Calculations on CrInO3 (space group Pna21, #33) (no spin) with TPSS (remark: doubtful: it includes the strain energy of another functional's geometry) yield a total energy with respect to the ferromagnetically initialized calculation of 1548 meV per Cr atom.